{"formula": "epsilon1-Cu3Ge", "sg": "Pmmn", "case": "-0.5% uniaxial strain along [001]", "xc": "DFT (r2SCAN)", "density of states within about 0.2 eV of the Fermi energy [states/eV per atom]": 0.261, "total energy per atom referenced to zero strain [meV/atom]": 0.071, "uniaxial stress σ (positive in tension) [GPa]": -0.531}
{"formula": "hexagonal CoIrV", "sg": "P63/mmc", "case": "(0001) plane strained biaxially by +1.5%", "xc": "DFT (r2SCAN)", "density of states within about 0.2 eV of the Fermi energy [states/eV per atom]": 0.655, "total energy per atom referenced to zero strain [meV/atom]": 10.85, "mean in-plane stress (negative in compression) [GPa]": 9.209}
{"formula": "orthorhombic CrTi5", "sg": "Cmmm", "xc": "AM05", "density of states within about 0.2 eV of the Fermi energy [states/eV per atom]": 1.308}
{"formula": "orthorhombic C4Ti2VW", "sg": "Pmm2", "xc": "LAK", "density of states within about 0.2 eV of the Fermi energy [states/eV per atom]": 0.740}
{"formula": "rhombohedral CoHfNiSi3", "sg": "R3m", "case": "6 GPa", "xc": "DFT-PBEsol", "density of states within about 0.2 eV of the Fermi energy [states/eV per atom]": 0.349}
{"formula": "Ta2Co", "sg": "I4/mcm", "case": "-3% biaxial strain in the (001) plane", "xc": "DFT-PBEsol", "density of states within about 0.2 eV of the Fermi energy [states/eV per atom]": 0.797, "total energy per atom referenced to zero strain [meV/atom]": 40.17, "mean in-plane stress (negative in compression) [GPa]": -14.74}
{"formula": "tetragonal Ta2W", "sg": "P4/nmm", "xc": "DFT (r2SCAN)", "density of states within about 0.2 eV of the Fermi energy [states/eV per atom]": 0.816}
{"formula": "TiTaGaC", "sg": "P-3m1", "case": "+3% biaxial strain in the (0001) plane", "xc": "DFT (r2SCAN)", "density of states within about 0.2 eV of the Fermi energy [states/eV per atom]": 0.328, "total energy per atom referenced to zero strain [meV/atom]": 26.89, "mean in-plane stress (negative in compression) [GPa]": 9.812}
{"formula": "rhombohedral ordered In0.75Ga0.25Sb", "sg": "R3m", "xc": "rev-vdW-DF2", "density of states within about 0.2 eV of the Fermi energy [states/eV per atom]": 0.046}
{"formula": "TaCo", "sg": "Pm-3m", "case": "on the lattice of VCo", "xc": "TPSS", "density of states within about 0.2 eV of the Fermi energy [states/eV per atom]": 0.668, "average Fermi velocity [10⁵ m/s]": 4.094, "spin polarisation near the Fermi level [%]": 21.29, "maximum site-projected spin moment [μB]": 1.369}
{"formula": "MgAu2Zn", "sg": "P4/mmm", "xc": "WC", "density of states within about 0.2 eV of the Fermi energy [states/eV per atom]": 0.255}
{"formula": "tetragonal HfRu3Zr2", "sg": "P4/mmm", "case": "-4.5% [001] uniaxial strain, lateral dimensions fixed", "xc": "DFT (r2SCAN)", "density of states within about 0.2 eV of the Fermi energy [states/eV per atom]": 0.272, "total energy per atom referenced to zero strain [meV/atom]": 44.81, "uniaxial stress σ (positive in tension) [GPa]": -19.06}
{"formula": "orthorhombic CuNb3", "sg": "Cmmm", "xc": "rev-vdW-DF2", "density of states within about 0.2 eV of the Fermi energy [states/eV per atom]": 0.833, "average Fermi velocity [10⁵ m/s]": 4.177}
{"formula": "tetragonal BaCu2Mg2", "sg": "I4/mmm", "xc": "WC", "density of states within about 0.2 eV of the Fermi energy [states/eV per atom]": 0.552}
{"formula": "orthorhombic F6O2PPt", "sg": "Cmmm", "xc": "rVV10", "density of states within about 0.2 eV of the Fermi energy [states/eV per atom]": 0.507, "spin polarisation near the Fermi level [%]": -89.34, "maximum site-projected spin moment [μB]": 0.380}
{"formula": "SrGaB2O6", "sg": "R-3", "case": "+0.5% biaxial strain in the (0001) plane", "xc": "r2SCAN+D4", "density of states within about 0.2 eV of the Fermi energy [states/eV per atom]": 0.733, "total energy per atom referenced to zero strain [meV/atom]": 0.373, "mean in-plane stress (negative in compression) [GPa]": 1.015}
{"formula": "hexagonal AlHg2", "sg": "P63mc", "xc": "rMS-RPBEl", "density of states within about 0.2 eV of the Fermi energy [states/eV per atom]": 0.365}
{"formula": "tetragonal AuCo", "sg": "P4/nmm", "xc": "DFT-PBEsol", "density of states within about 0.2 eV of the Fermi energy [states/eV per atom]": 0.802, "average Fermi velocity [10⁵ m/s]": 3.398, "spin polarisation near the Fermi level [%]": -62.79, "maximum site-projected spin moment [μB]": 1.712}
{"formula": "hexagonal Al3CdGe2Y3", "sg": "P-62m", "xc": "optB88-vdW", "density of states within about 0.2 eV of the Fermi energy [states/eV per atom]": 0.394}
{"formula": "tetragonal CuFePt2", "sg": "P4/mmm", "xc": "DFT (r2SCAN)", "density of states within about 0.2 eV of the Fermi energy [states/eV per atom]": 0.546, "average Fermi velocity [10⁵ m/s]": 5.668, "spin polarisation near the Fermi level [%]": -42.83, "maximum site-projected spin moment [μB]": 3.353}
{"formula": "rhombohedral GeInTe", "sg": "R-3m", "case": "lattice parameters set to InSnTe values", "xc": "rVV10", "density of states within about 0.2 eV of the Fermi energy [states/eV per atom]": 0.112}
{"formula": "rock-salt HfN", "sg": "Fm-3m", "case": "-1.2% uniaxial strain along [111]", "xc": "LDA (VWN)", "density of states within about 0.2 eV of the Fermi energy [states/eV per atom]": 0.301, "average Fermi velocity [10⁵ m/s]": 10.90}
{"formula": "rhombohedral AlO3Ti", "sg": "R-3", "case": "(0001) plane strained biaxially by +0.5%", "xc": "GAM", "density of states within about 0.2 eV of the Fermi energy [states/eV per atom]": 0.435, "spin polarisation near the Fermi level [%]": 100, "maximum site-projected spin moment [μB]": 0.889}
{"formula": "hexagonal ordered Sn0.5Ge0.5", "sg": "P-6m2", "xc": "DFT (LDA)", "density of states within about 0.2 eV of the Fermi energy [states/eV per atom]": 0.035}